DFT results

r2SCAN+D3(BJ) run on monoclinic Re₂MoS₅Te [Cm, monoclinic] finished: density = 7.286 g/cm³, mean distance to the nearest neighbour = 2.406 Å, lattice constant a = 5.513 Å, lattice constant b = 9.810 Å, lattice constant c = 6.607 Å, β of the conventional cell = 105.3 °